Crystal & Space group & Case & Theory & Result \\
\hline
Cd$_{4}$SSe$_{2}$Te & R3m & -2% biaxial strain parallel to (10-10) & MACE-MPA-0 (machine-learned potential) & energy relative to the unstrained cell 4.564 meV/atom; mean in-plane stress, positive in tension -1.192 GPa \\
ZnHfN$_{2}$ & P3m1 & uniaxial [0001] strain of +1.5% & rMS-RPBEl & energy relative to the unstrained cell 2.690 meV/atom; uniaxial stress, positive in tension 4.831 GPa \\